[optB88-vdW//rev-vdW-DF2] MoO2Cl2(a) → MoO2Cl(a) + Cl(a) on the Mo(321) surface with a preadsorbed silicon density of 5.4 atoms/nm², 1.11 nm² of surface per periodic cell (remark: the same calculation in rev-vdW-DF2 missed its lab check on clean surfaces' barriers; the barrier may be too high, as the path starts above the reactants' lowest state): apparent activation barrier, referenced to the gas-phase reactant = -3.29 eV
[r2SCAN+rVV10] zinc blende AlN with Sr on 8.33% of the cation sites and Sn on 8.33% of the cation sites, stress-free, one quasi-random Al40Sr4Sn4N48 cell: mean atomic charge of Al from Bader analysis = 2.48 e, mean atomic charge of Sn from Bader analysis = 1.97 e, mean atomic charge of Sr from Bader analysis = 1.41 e, mean atomic charge of N from Bader analysis = -2.35 e
[ωB97M-V/SMD//B3LYP-D4] Al–As bond cleavage in AlCl2(H2O)-AsH2 (a cluster model of AlAs) by HF in aqueous solution, microsolvated by 3 additional H2O, c(etchant) = 1 mol/L, direct path without an adduct (remark: this method missed its lab check; the metal has fewer neighbors than in many solids, so may react far more easily than its film; the metal may hold too few waters; ωB97M-V's barriers on metals are below measured ones): activation free energy at 25 °C (largest rise from the reactants or any earlier minimum) = 67.2 kJ/mol, lg(k/s⁻¹) per bond from Eyring theory at 25 °C and c(etchant) = 1 mol/L = 1.0
[RPBE on rescaled r2SCAN geometries] orthorhombic hafnium disilicide (HfSi2) in Cmcm, no. 63, freestanding 0.55 nm thick membrane with (001) surface orientation, made, number of atomic layers: 3, T: 300 K, transport axis: [1-10] (remark: not checked against measurements): ballistic conductance per unit width = 4.07 G₀/nm, Sharvin conductance per unit cross section GSh/A = 0.572 ×10¹⁵ S/m², ballistic conductance per unit area relative to bulk = 2.29, conductivity relative to bulk at the same constant relaxation time = 2.93